At the r2SCAN+rVV10 level, C14H26CdN2O14S2 (space group P-1) shows a nearest neighbours (H–O) of 0.98 Å, a nearest neighbours (H–C) of 1.08 Å, a nearest neighbours (N–C) of 1.29 Å, a nearest neighbours (C–C) of 1.39 Å, a nearest neighbours (O–S) of 1.45 Å and a nearest neighbours (Cd–O) of 2.26 Å.
According to r2SCAN+rVV10 shifted to the HSE06 gap, W2MoTe2Se4 (space group P3m1) has a refractive index at 589 nm (across c) of 4.73 and a refractive index at 589 nm (along c) of 3.46.
At the DFT (r2SCAN) level, monoclinic Na₃Cr₂P₃S₁₂ (space group P2₁/c, #14) shows a mean Bader basin volume (Na) of 11.0 Å³, a mean Bader basin volume (Cr) of 9.8 Å³, a mean Bader basin volume (P) of 10.1 Å³ and a mean Bader basin volume (S) of 31.6 Å³.
At the DFT (r2SCAN) level, LiLu2OsO6 (space group P21/c) shows a field gradient Vzz (Li) of 0.065 ×10²¹ V/m², a field gradient's asymmetry (Li) of 0.48, a quadrupole coupling size (Li) of 0.063 MHz, a highest NQR line (Li) of 0.033 MHz, a field gradient Vzz (Lu) of -21.4 ×10²¹ V/m² and a field gradient's asymmetry (Lu) of 0.81.
At the DFT (r2SCAN) level, La4Ir7Ge6 (space group Im-3m) shows a states at Fermi level with spin-orbit coupling of 0.42 per eV per atom.
According to DFT (r2SCAN), tetragonal intermetallic HfZrMoPd (space group P4mm, #99) has a states at the Fermi level per eV per atom of its element (Hf 5d) of 0.49, a states at the Fermi level per eV per atom of its element (Zr 4d) of 0.50, a states at the Fermi level per eV per atom of its element (Mo 4d) of 1.01 and a states at the Fermi level per eV per atom of its element (Pd 4d) of 0.14.
According to r2SCAN shifted to the HSE06 gap, K2BaS12O12 (space group P2/c) has an onset of direct absorption at 1 per μm of 4.02 eV, a theoretical onset above band gap of 0.07 eV, an onset of direct absorption at 10 per μm of 4.27 eV, a direct absorption at 589 nm of 0.00 per μm and an efficiency of an ideal solar cell 0.5 μm thick by direct absorption of 0.0 %.
At the r2SCAN+U+rVV10 level, monoclinic AgMn₃I₈ (silver manganese iodide) (space group C2/m, #12) shows a field gradient Vzz (Ag) of -0.29 ×10²¹ V/m² and a field gradient's asymmetry (Ag) of 0.93.
At the r2SCAN+rVV10 level, tetragonal FrPb₂Cl₅ (francium lead chloride) (space group I4/mcm, #140) shows an electron effective mass of 0.79 electron masses.
According to r2SCAN+U, FeP3O9 (space group P-1) has a hole mass (at 7° from b) of 11 m_e and a hole mass (at 7° from [101]) of 21 m_e.
According to DFT (r2SCAN), orthorhombic intermetallic Ba₂In₃Sn (space group Pmm2, #25) has a reflectance (450 nm) of 46 %, a reflectance (550 nm) of 41 %, a reflectance (633 nm) of 51 % and a reflectance (650 nm) of 52 %.
According to DFT (r2SCAN), orthorhombic NaY(BH₄)₄ (space group Cmcm, #63) has a hole mass (along a) of 2.3 m_e, a hole mass (along c) of 6.8 m_e and a hole mass (along b) of 17 m_e.